First-principles data

DD-PBE0 on HSE06 geometries gives N on O's site next to Ta on Hf's site in monoclinic HfO2 (space group P21/c) (charge +1, spin 1/2, on the O site with 3 Hf at a mean 2.08 Å, about C1 symmetry, nucleus: O with 1 Ta at 2.17 Å and 3 Hf at 2.18 to 2.29 Å, 2.85 Å from the atom with the most spin) (remark: this charge is never the stable one) an isotropic ¹⁷O hyperfine coupling a of -7.58 MHz, an axial ¹⁷O hyperfine coupling b (A∥ = a + 2b) of -3.76 MHz, a quadrupole coupling eQVzz/h of ¹⁷O of -1.69 MHz and a net spin on the atom (in its Voronoi cell) of 0.022 electrons.